Crystal	Symmetry	Method	Result
Pt2GaSe5F	Pmm2	r2SCAN+rVV10	density ρ 7.70 g cm⁻³; energy relative to competing phases 39 meV atom⁻¹; atomization energy per atom 4.12 eV/atom
PdCuC	P3m1	r²SCAN	average volume per atom 11.4 Å³ per atom
Lu2AlCr6N9	R-3	HSE06	average volume per atom 9.8 Å³ per atom
NaRuO3	R-3c	r²SCAN	B_0 174 GPa
CsPbH3	Pm-3m	r2SCAN+rVV10	magnetic moment per atom 0.00 μ_B/atom
AgSbTeS	R3m	vdW-DF3-opt2	magnetic moment per atom 0.00 μ_B/atom
Sr2La2O5	P2_1/m	r²SCAN	density ρ 5.71 g cm⁻³; atomization energy per atom 6.16 eV/atom
NbAl2C3	P2_1/c	r2SCAN+rVV10	theoretical bandgap 0.00 eV
Sc2PdGe	P2_1/m	r²SCAN	density ρ 5.83 g cm⁻³; energy relative to competing phases 14 meV atom⁻¹; atomization energy per atom 4.92 eV/atom; total DOS at the Fermi energy 0.17 per eV per atom
Sr5Bi6NiO12Br6	Amm2	r2SCAN+rVV10	density ρ 6.59 g cm⁻³; atomization energy per atom 4.43 eV/atom
CuMoO4	C2/c	r2SCAN+U	G-modulus 31 GPa; modulus of elasticity 72 GPa
RhBF6	P-1	r²SCAN	E_f -2.38 eV/atom